DFT results

2H-MoS2 (space group P63/mmc), Se on S's site next to interstitial H, 2H polytype, at the measured lattice, charge -1 / r2SCAN / mean Bader charge per atom for 2 Mo atoms lying 4.1 Å from the defect center 1.21 e / mean Bader charge per atom for 2 S atoms lying 4.4 Å from the defect center -0.63 e / Mo Bader charge (one atom, 4.9 Å from the defect center) 1.23 e / S Bader charge (one atom, 5.6 Å from the defect center) -0.66 e / Mo Bader charge (one atom, 5.7 Å from the defect center) 1.16 e / mean Bader charge per atom for 2 S atoms lying 5.8 Å from the defect center -0.65 e
single interstitial Mo atom in a-MgSiO₃, charge q = +1, average of all cells / r2SCAN (remark: a learned potential made the glass) / Bader charge on the molybdenum (Mo) atom before migration 0.85 e / M_tot at the migration IS 5 μB / nearest-neighbor distance of Mo in the initial state of migration 2.14 angstrom / strain energy of the glass in the initial state of migration 0.91 eV
AlN(101̄0) with one NH₂ adsorbed at each top-layer Al site and one H at each top-layer N site, Mo atom (bonded to 2 O and 2 Cl, and to 2 N of the surface) of intact adsorbed MoO2Cl2, surface coverage 1.08 nm⁻² / r2SCAN on r2SCAN+rVV10 geometries (remark: less sure, as electrons probably drifted into a level that the hole pulls down) / final-state Bader charge of Mo, including the core-hole charge 2.19 e / Bader electrons gained by the adsorbate upon core-hole creation (overestimates the charge transfer) 0.45